Simulation summary

According to r²SCAN, Ti$_3$Ta$_2$Mo (P$\bar{1}$) has an unscreened plasma frequency of 3.08 eV, a Fermi velocity v$_F$ (rms) of 2.21 ×10⁵ m/s, an electrical resistivity times electron MFP of 12.7 ×10⁻¹⁶ Ω m², an ω$_p$,min of 2.96 eV, a ħω_p (max) of 3.19 eV and a ρλ product along the best axis of 11.6 ×10⁻¹⁶ Ω m².

According to r²SCAN, ScAl3Ge3 (R-3) has an unscreened plasma frequency of 2.13 eV, a Fermi velocity v$_F$ (rms) of 4.70 ×10⁵ m/s, an electrical resistivity times electron MFP of 57.2 ×10⁻¹⁶ Ω m², an ω$_p$,min of 1.83 eV, a ħω_p (max) of 2.26 eV and a ρλ product along the best axis of 49.2 ×10⁻¹⁶ Ω m².